Crystal & Symmetry & System & Method & Remark & Result \\
\hline
O vacancy with added F near the amorphous Al$_2$O$_3$/amorphous In$_3$GaZn$_2$O$_8$ interface & - & 6.7 Å into the a-In$_3$GaZn$_2$O$_8$ from interface 2 & HISS & one site in one model; shallow levels aren't counted & stable charge q between the valence and conduction band edges of a-In$_3$GaZn$_2$O$_8$ 1 e \\
monoclinic ZrO$_2$ & P2$_1$/c, monoclinic & substitutional S on the O site, on O bonded to 3 Zr at 2.09 Å on average, magnetization 0 μB per cell at charge 0 and 1 μB per cell at charge -1 & hybrid DFT (HSE06) & such values missed their lab check & Franck–Condon relaxation energy in charge state 0 after a vertical transition from charge state -1 0.80 eV; dimensionless Huang–Rhys coupling constant S for the defect relaxing in charge state 0 from its charge -1 geometry 17; effective vibrational quantum ħΩ at charge 0 along the generalized coordinate Q between charge states 0 and -1 39 meV; effective vibrational quantum ħΩ at charge -1 along the generalized coordinate Q between charge states 0 and -1 34 meV \\
α-AlF$_3$(01$\bar{1}$2) with an added AlF$_3$ monomer & - & reaction Al(C2H5)2* + F* → AlF(C2H5)2(g) at the added Al atom (originally bonded to 5 F), surface area of 1.92 nm² per cell & r2SCAN+rVV10 & not checked against measurements; a state may be metastable & energy required for desorption of the etch product 3.11 eV \\
α-cristobalite SiO$_2$(101) surface with 4.9 single silanol groups/nm² & - & reaction O-H* + SiH3(NiPr2) → O-SiH2(NiPr2)* + H2 (first ligand exchange), in-plane supercell area of 1.63 nm² & HSE06-D3(BJ)//r2SCAN+rVV10 with a CCSD(T) cluster correction & not checked against measurements & adsorption energy E$_{ads}$ of the reactant (negative = exothermic) -0.88 eV; reaction energy from separated reactants to separated products -1.57 eV; ΔE (separated reactants → adsorbed products, before desorption) -1.65 eV; energy cost of releasing the product molecule from the surface into the gas phase 0.08 eV \\
a 5-atom Pd cluster on Cu(111) & - & lowest form found, unreacted with the surface & DFT-PBEsol & the same calculation in r2SCAN+rVV10 missed its lab check & binding energy per atom relative to isolated adatoms (positive = bound) 0.47 eV; E$_f$/atom, referenced to the bulk metal 0.50 eV; E$_b$ = (E$_{slab}$ + n E$_{atom}$ − E$_{cluster}$/slab)/n 3.95 eV; splitting energy into 3-atom + 2-atom adsorbed clusters 0.99 eV \\
Cl substituting for Zr in an isolated β-ZrNCl monolayer & - & - & dielectric-dependent range-separated hybrid r2SCAN & the same atoms are lower as another defect; such values missed their lab check & charge-state transition level (-2/-1) referenced to the VBM 3.38 eV; charge-state transition level (-2/-1) under the CBM 0.50 eV; ε(-1/-2) − E$_{vac}$ -4.59 eV \\
gas-phase N$_2$⁺ formation via e⁻ + W(CO)(N$_2$) → W(CO) + N$_2$⁺ + 2e⁻ & - & - & r2SCAN-D4//ωB97X-D3(BJ) & not checked against measurements; a ground state's spin is unsure & thermodynamic threshold (T = 0 K) 16.72 eV \\
the gas-phase dissociative ionization e⁻ + Ir(CO)(CNMe) → Ir(CNMe) + CO⁺ + 2 e⁻ & - & CNMe: methyl isocyanide & B2GP-PLYP-D3(BJ)//ωB97X-D3(BJ) & not checked against measurements & thermodynamic threshold (T = 0 K) 16.43 eV \\